Simulation summary

| crystal | space group | system | theory | E<sub>form</sub> of a 5 nm particle from MLFF-relaxed slabs not re-relaxed in DFT [eV/atom] |
|---|---|---|---|---|
| monoclinic Ga<sub>2</sub>Te<sub>3</sub> | Cc | - | r2SCAN+rVV10, with faces that a learned potential relaxed and DFT didn't | -0.254 |
| orthorhombic PbCuO<sub>2</sub> | Imma | - | r2SCAN, with faces that a learned potential relaxed and DFT didn't | -0.879 |
| orthorhombic Y<sub>5</sub>Al<sub>2</sub>Te<sub>2</sub> | Cmce | - | r2SCAN+rVV10, with faces that a learned potential relaxed and DFT didn't | -0.751 |
| hexagonal HoPtIn | P-62m | face: (0 0 1) | r2SCAN, with faces that a learned potential relaxed and DFT didn't | -0.892 |
| Zn3BeTe4 | P-43m | face: (1 1 1) | r2SCAN+rVV10, with faces that a learned potential relaxed and DFT didn't | -0.402 |
| CuIn3Se5 | P1 | - | r2SCAN+rVV10, with faces that a learned potential relaxed and DFT didn't | -0.475 |
| alpha-SrSiO<sub>3</sub> | C2/c | - | r2SCAN, with faces that a learned potential relaxed and DFT didn't | -3.154 |
| tetragonal NdMnO<sub>4</sub> | I4<sub>1</sub>/amd | - | r2SCAN+U, with faces that a learned potential relaxed and DFT didn't | -2.385 |